Simulation summary

Compound, Case, Functional, Remark, Al 2p3/2 binding energy shift relative to the substrate peak [eV]
bare a-Al2O3 surface, "surface Al atom (bonded to 4 O; 2.4 Å below the adsorbate-free surface's top heavy atom) beside reacted HfCl4 (split into Cl3Hf (on Al and O) and Cl (on Al)), adsorbed at a surface density of 0.90 × 10¹⁴ per cm²", HSE06 ΔSCF on r2SCAN+rVV10 geometries, "its lab check passed, but had no case like this; one small patch, and a learned potential made the glass; other products may be lower", 0.44